WF6 adsorbed on AlN(0001), with OH on three in four of the top Al atoms and H2O on the rest, coverage 1.00 per nm², intact
functional: r2SCAN+rVV10
remark: not checked against measurements; the slab has an unscreened polarization field; the surface is metastable, as it has a lower form; a bond of the surface opens
adsorption energy (negative if bound): -1.81 eV

non-crystalline InGaZnO4 with OH, rearranged, then with 6.9 bromine per nm² replacing OH, recoil ejection of ZnBr from the surface, kick along the outward normal to the group ZnBr as a whole with ligands that it shared with its neighbours, which has 2 Zn-O, 1 Zn-Br, 1 Br-In and 1 Br-Zn bonds to the surface and whose Zn lies 1.66 Å below the highest atom, 1.16 nm² cell at 0 K, one trajectory after a recoil of 4.775 eV, the departing fragment being the kicked atoms with any ligands that hung on them, less any that have broken away
functional: r2SCAN molecular dynamics
remark: may be off, as the trajectory didn't conserve energy well; a learned potential made the glass
force opposing the fragment's departure at 584.03 fs: -0.26 eV/Å
force opposing the fragment's departure at 638.02 fs: 1.63 eV/Å

amorphous InGaO_x (In/Ga = 2/1), O atom (bonded to 2 In and 1 Ga; 3.56 Å from the defect) at interstitial H (charge -1; as H on metal; nearest metals In at 1.8 Å, In at 2.0 Å, In at 3.0 Å, In at 3.4 Å and Ga at 3.5 Å)
functional: r2SCAN
remark: such values missed their lab check; a learned potential made the glass; usually not the lowest form at this charge; includes a lasting rearrangement of the glass
¹⁷O QCC (C_Q): 5.09 MHz
EFG asymmetry parameter η: 0.46

the gas-phase insertion Ni(tmeda)Cl2 + SiF2 → Ni(SiClF2)(tmeda)Cl, tmeda: tetramethylethylenediamine
functional: r2SCAN-D4//ωB97X-D3(BJ)
remark: the same calculation in ωB97M-V missed its lab check on activation energies; spin-contaminated
activation enthalpy at 298 K relative to the separated reactants on the singlet surface: 11.9 kJ mol⁻¹

hydroxylated (111) surface of bixbyite-type In2O3 with a bridging OH coverage of 3.4 nm⁻², C atom (in C2H6Ga; bonded to 3 H and Ga; C-Ga 1.97 Å) of the adsorbed product of the step O-H* + GaMe3 → O-GaMe2* + CH4, coverage 0.56 per nm²
functional: HSE06 ΔSCF on r2SCAN+rVV10 geometries
remark: its lab check passed, but had no case like this; the product may have lower forms
C 1s binding energy (referenced to the vacuum level of the adsorbate-free surface, calibrated to one measured line): 288.26 eV

bare monoclinic HfO2(-111), F atom (bonded to 2 Hf of the surface) of the adsorbed product of the step WF6 → WF5* + F*, coverage 0.76 per nm²
functional: PBEsol ΔSCF on r2SCAN+rVV10 geometries
remark: its lab check passed, but had no case like this; the product may have lower forms
F 1s binding energy (referenced to the vacuum level of the adsorbate-free surface, calibrated to one measured line): 689.42 eV

4H-SiC [P63mc, #186], gallium at the silicon position paired with fluorine at the carbon position, 4H polytype, charge +2, on the Si site with 4 C at 1.89 to 1.90 Å and the C site with 4 Si at 1.89 Å
functional: r2SCAN
remark: such values missed their lab check
C 1s binding energy shift relative to defect-free bulk in the initial-state approximation (single atom 2.4 Å from the defect centre): 0.50 eV
initial-state C 1s core-level shift (CLS) in binding energy vs. pristine bulk, mean over 2 atoms 2.5 Å from the defect centre: 0.53 eV
Si 2p binding energy shift relative to defect-free bulk in the initial-state approximation (single atom 2.5 Å from the defect centre): 1.84 eV
Si 2p binding energy shift relative to defect-free bulk in the initial-state approximation (single atom 2.6 Å from the defect centre): 1.85 eV
Si 2p binding energy shift relative to defect-free bulk in the initial-state approximation (single atom 3.0 Å from the defect centre): 1.76 eV
C 1s binding energy shift relative to defect-free bulk in the initial-state approximation (single atom 3.1 Å from the defect centre): 0.92 eV

ScAl [Pm-3m], Hf on Al's site, rich limits set by the pure elements or spontaneous vacancies, ignoring other compounds
functional: optB86b-vdW on r2SCAN geometries
remark: not checked against measurements
solution energy of Hf under Sc-rich conditions, relative to bulk Hf: -0.09 eV
solution energy of Hf under Al-rich conditions, relative to bulk Hf: 0.86 eV

amorphous InGaO_x (In/Ga = 1/5), O atom (neighbours Ga at 1.83 Å (which has 4 O), Ga at 1.97 Å (5 O), In at 2.07 Å (4 O); 2.43 Å from the defect) at an O vacancy holding one H (charge +1; as H on metal; the missing O was bonded to 1 In and 2 Ga; nearest metals Ga at 1.7 Å, In at 2.2 Å, Ga at 2.8 Å, Ga at 3.0 Å and Ga at 3.3 Å)
functional: r2SCAN
remark: not checked against measurements; a learned potential made the glass; includes a lasting rearrangement of the glass; without the cell's charged background, about 0.2 eV higher per unit of positive charge; with the core hole its sign may differ
initial-state ΔBE(O 1s) vs. the O mean in the defect-free film: 0.50 eV
initial-state chemical shift of the O 1s XPS binding energy from the same atom's defect-free value: 0.51 eV

a 4-atom Rh cluster on bare wurtzite ZnO(10-10), lowest form found, unreacted with the surface
functional: PBEsol
remark: the same calculation in r2SCAN+rVV10 missed its lab check; the intact adatom is only metastable; its magnetic state differs between methods
per-atom dissociation energy of the supported cluster into isolated adatoms: 1.56 eV
adatom detachment energy (one atom, final state an isolated adatom): 2.19 eV

amorphous In-Ga-Zn oxide (In:Ga:Zn = 2:1:3), O atom (bonded to 1 In and 3 Zn; 3.41 Å from the defect) at an O vacancy holding one H (charge +1; as H on metal; the missing O was bonded to 2 In and 2 Zn; nearest metals Zn at 2.0 Å, In at 2.1 Å, In at 2.4 Å, Zn at 2.5 Å and Zn at 3.5 Å)
functional: r2SCAN
remark: such values missed their lab check; a learned potential made the glass
¹⁷O QCC (C_Q): 1.70 MHz
EFG asymmetry parameter η: 0.51

bare MgO(100) surface, ligand transfer O* + PF5 → O-PF4* + F*, which hands F to a top Mg atom (originally bonded to 5 O), 1.41 nm² cell
functional: RPBE//r2SCAN+rVV10
remark: not checked against measurements; includes a rearrangement of the surface
energy of the product relative to the separated reactants: 0.13 eV

amorphous InGaO_x (In/Ga = 1/2), O atom (bonded to 2 In and 1 Ga; 3.06 Å from the defect) at an O vacancy holding one H (charge +1; as H on metal; the missing O was bonded to 3 In and 1 Ga; nearest metals Ga at 1.9 Å, In at 2.1 Å, In at 2.3 Å, In at 2.7 Å and In at 3.6 Å)
functional: r2SCAN
remark: such values missed their lab check; a learned potential made the glass
¹⁷O QCC (C_Q): 5.83 MHz
EFG asymmetry parameter η: 0.45

Mo at the coincidence interface of Rh(111) with TiN(001), one solute atom per 1.00 nm², matched at 16:11 surface cells, rotated by 4.3°, TiN strained by 2.4% and -0.8%
functional: r2SCAN
remark: not checked against measurements; an idealized interface, with no sites tried inside the TiN; the host has moments that may be an artifact
free-surface segregation energy in rhodium, solute on the Rh fracture surface, referenced to a bulk substitutional site (negative if bound): -0.31 eV

CdTe (F-43m) with Sb on 1.56% of the Te sites (2.3×10²⁰ cm⁻³), periodic array of neutral dopants, at the undoped r2SCAN+rVV10 lattice, no spin-orbit coupling
functional: r2SCAN
remark: not checked against measurements; its carriers are neither clearly free nor bound
normalised unfolded VB group velocity vs. the undoped VB, at the one-hole-per-dopant Fermi level: 0.84
spectral weight kept by the valence band after unfolding, at the nominal EF for one hole per dopant: 61 %
Sb share of the valence band at the Fermi level for one hole per dopant: 16 %
undoped valence-band weight on the to-be-substituted atom at EF for a hole density equal to the dopant density: 1.3 %

HfZrO4 [Pc, #7], yttrium at the zirconium position paired with nitrogen at the oxygen position, polar orthorhombic phase, Hf and Zr in alternate (001) planes, charge +3, spin 1/2, on the O site with 1 Hf and 2 Zr at a mean 2.11 Å, about C1 symmetry, nucleus: Hf with 6 O at 1.98 to 2.24 Å and 1 N at 2.25 Å, 2.25 Å from the atom with the most spin
functional: HSE06
remark: the isotropic part lacks core polarization
¹⁷⁷Hf Fermi contact hyperfine interaction: -13.7 MHz
dipolar ¹⁷⁷Hf hyperfine coupling constant T (A∥ = a_iso + 2T): 4.94 MHz

bixbyite Y2O3, interstitial cobalt
functional: HSE06
remark: a lower state may be missing; less sure for a partly filled d or f shell; a charge may not be stable; the host's gap may be too narrow; this method missed its lab check
ε(+/0) − Ev: 5.06 eV
donor ionization energy (+/0): 0.60 eV
acceptor ionization energy (0/−): 5.07 eV
Ec − ε(0/−): 0.58 eV

hydroxylated (-111) face of monoclinic-phase ZrO2 bearing 4.5 bridging OH groups per square nanometer, C atom (bonded to 3 H and Pt; one of 3 alike) of intact adsorbed Pt(MeCp)Me3, coverage 0.75 per nm²
functional: HSE06 ΔSCF on r2SCAN+rVV10 geometries
remark: its lab check passed, but had no case like this
C 1s binding energy (referenced to the vacuum level of the adsorbate-free surface, calibrated to one measured line): 288.73 eV

Ru(0001)-(2×2) with 0.25 ML of O in hcp sites, C atom (in C6H18N3Ti; bonded to 3 H and N; one of 6 alike) of the adsorbed product of the step Ti(NMe2)4 → Ti(NMe2)3* + NMe2*, coverage 0.99 per nm²
functional: r2SCAN ΔSCF on r2SCAN+rVV10 geometries
remark: not checked against measurements; the product may have lower forms; the hole is probably overscreened in this small cell; a charge-transfer final state, so the main line may lie higher
core-level C 1s binding-energy shift (relative to C bonded to 3 H and N in gaseous Ti(NMe2)4, a mean over 8 such atoms, after adding the adsorbate-free surface's work function): 0.40 eV
final-state (screening) part of the C 1s shift (relative to C bonded to 3 H and N in gaseous Ti(NMe2)4, a mean over 8 such atoms, after adding the adsorbate-free surface's work function): -1.25 eV

reaction Ti(N(CH3)2)3(Cp)* + H* → Ti(N(CH3)2)2(Cp)* + HN(CH3)2* on N/Ti-terminated TiN(100)
functional: r2SCAN+rVV10//rev-vdW-DF2
remark: the same calculation in rev-vdW-DF2 missed its lab check
E_act vs. separately adsorbed reactants: 1.80 eV

bare NiAl(110) surface, N atom (in a molecule with no bond to the surface; bonded to 2 C and Ta; N-C 1.45 Å, N-Ta 1.97 Å) of intact adsorbed Ta(NMe2)5, coverage 1.08 per nm²
functional: PBEsol ΔSCF on r2SCAN+rVV10 geometries
remark: not checked against measurements; the hole is probably overscreened in this small cell; a charge-transfer final state, so the main line may lie higher
core-level N 1s binding-energy shift (relative to N bonded to 2 C and Ta in gaseous Ta(NMe2)5, 1.45, 1.45 and 1.98 Å from its heavy neighbours, after adding the adsorbate-free surface's work function): 0.23 eV

nitrogen substituting for oxygen together with added hydrogen near the amorphous HfO2/amorphous In2O3 interface, 5.5 Å into the amorphous In2O3 from interface 1
functional: HSE06
remark: one site in one model; shallow levels aren't counted; the passivant doesn't stay bonded at the defect; includes a wider rearrangement of the stack; a more oxidized form may be more stable
charge state stable throughout the band gap of amorphous In2O3: 6 e

hydroxylated α-Al2O3(0001), with 15.3 bridging OH per nm², reaction O-H* + Cu(hfac)(vtms) → O-Cu(vtms)* + Hhfac (first ligand exchange; vtms = vinyltrimethylsilane), 1.37 nm² cell
functional: HSE06-D3(BJ)//r2SCAN+rVV10
remark: not checked against measurements
reactant Ead (negative for exothermic adsorption): -1.61 eV
final-state energy with the by-product desorbed, referenced to the isolated reactants: 0.53 eV
energy of the separated products relative to the separated reactants for the best site identified: 0.21 eV
energy change on going from infinitely separated reactants to surface-bound products, before any desorb: -0.20 eV
energy cost of releasing the product molecule from the surface into the gas phase: 0.73 eV

carbon substituting for oxygen together with added hydrogen near the amorphous Al2O3/amorphous InGaZn4O7 interface, 6.6 Å into the amorphous InGaZn4O7 from interface 1
functional: HSE06
remark: one site in one model; a metastable level; includes a wider rearrangement of the stack; this method missed its lab check
(+4/+3) charge transition level above the a-InGaZn4O7 VBM: 1.19 eV